{"formula": "Rh in place of one Pt atom 4.6 Å below the Pt(111) surface", "xc": "rev-vdW-DF2", "Rh height above the topmost atoms of the clean surface [Å]": -4.58, "displacement Δr of Rh from its nominal lattice site [Å]": 0.01, "minimum Rh–Pt interatomic distance [Å]": 2.77, "Rh Bader charge [e]": 0.25, "maximum host-atom displacement [Å]": 0.03}
{"formula": "substitutional Rh at a site 3.9 Å below the Pd(100) surface", "xc": "rev-vdW-DF2", "Rh height above the topmost atoms of the clean surface [Å]": -3.88, "displacement Δr of Rh from its nominal lattice site [Å]": 0.00, "minimum Rh–Pd interatomic distance [Å]": 2.74, "Rh Bader charge [e]": 0.11, "maximum host-atom displacement [Å]": 0.03}